Calculated properties

1. Ni4RhMnMg2C2 (space group I4/mmm): PET-OMat-S (machine-learned potential) (remark: not the ground state) bulk modulus B 169 GPa